Calculations on Ag5Zn in P4/mmm with r²SCAN yield a bulk modulus B0 of 105 GPa. With r²SCAN, we obtain for Zn2SiO5 in Imm2, #44 a bulk modulus B0 of 102 GPa. With r2SCAN+rVV10, we obtain for Bi2Ba5OSe in P4/mmm, #123 a bulk modulus B0 of 36 GPa. With r²SCAN, we obtain for V3Rh2Pt in Imma a bulk modulus B0 of 227 GPa. With r²SCAN, we obtain for Pt4Rh4Ni in I4/mmm, #139 a bulk modulus B0 of 251 GPa. With r²SCAN, we obtain for Y6SiSe3S2 in C2/m, #12 a bulk modulus B0 of 83 GPa. Calculations on ZnP3O9 in Cc, #9 with r²SCAN yield a bulk modulus B0 of 41 GPa. Calculations on C14H19N3 in P21 with r2SCAN+rVV10 yield a bulk modulus B0 of 12 GPa. With r²SCAN, we obtain for ZnCo3Ti4 in Pmmm, #47 a bulk modulus B0 of 148 GPa. Calculations on PdSiTe4 in C2/m, #12 with r2SCAN+rVV10 yield a bulk modulus B0 of 45 GPa. With r²SCAN, we obtain for Al2LaSi2 in P-3m1, #164 a bulk modulus B0 of 77 GPa. Calculations on InZr3Sc in Cmcm, #63 with r²SCAN yield a bulk modulus B0 of 84 GPa. With r2SCAN+rVV10, we obtain for SiP in C2/m a bulk modulus B0 of 35 GPa. Calculations on Cu4AgZn8 in I4/mmm with r²SCAN yield a bulk modulus B0 of 110 GPa. Calculations on SrBi2Nb2O9 in Cmc21 with r²SCAN yield a bulk modulus B0 of 72 GPa. Calculations on BeCu2GeTe4 in I-4, #82 with r2SCAN+rVV10 yield a bulk modulus B0 of 60 GPa. With r²SCAN, we obtain for CaReO4Cl·2H2O in Cmcm, #63 a bulk modulus B0 of 38 GPa. Calculations on Rh4IrAl5 in P4/mmm with r²SCAN yield a bulk modulus B0 of 223 GPa. Calculations on Zn8Hf3Sc in P3m1, #156 with r²SCAN yield a bulk modulus B0 of 113 GPa. Calculations on VY3O6 in Cmc21, #36 with r2SCAN+U yield a bulk modulus B0 of 131 GPa. With r²SCAN, we obtain for CsCl-type IrGa in Pm-3m a bulk modulus B0 of 246 GPa. Calculations on ZnAg4Mg2Ba in R-3m, #166 with r²SCAN yield a bulk modulus B0 of 47 GPa. With r²SCAN, we obtain for Zn3Rh4Sb in I4/mmm, #139 a bulk modulus B0 of 194 GPa. With r²SCAN, we obtain for TaAlGe in Fdd2 a bulk modulus B0 of 159 GPa. With r2SCAN+U, we obtain for Al2Mn2Ca4O11 in Fmmm, #69 a bulk modulus B0 of 165 GPa. Calculations on Co3YSi2 in Imma, #74 with r²SCAN yield a bulk modulus B0 of 183 GPa. In experiments on Si (diamond, Fd-3m), the bulk modulus is 99 GPa. Calculations on type-II clathrate Si with r²SCAN yield a bulk modulus B0 of 83 GPa. Calculations on Sn2Rb2O3 in R-3m, #166 with r²SCAN yield a bulk modulus B0 of 30 GPa. Calculations on Bi2Sc2Ba2P in I4/mmm, #139 with r2SCAN+rVV10 yield a bulk modulus B0 of 44 GPa. Calculations on Al2Ir2La in I4/mmm, #139 with r²SCAN yield a bulk modulus B0 of 120 GPa. With r²SCAN, we obtain for Zn2Co5Mn in I4/mmm, #139 a bulk modulus B0 of 167 GPa. Calculations on ZnAuMn4N2 in Amm2, #38 with r²SCAN yield a bulk modulus B0 of 115 GPa.